Crystal & Space group & Theory & Atomic volume [A^3/atom] \\
\hline
Sc4As3 (scandium arsenide) & P4/nmm & r2SCAN+rVV10 & 20.2 \\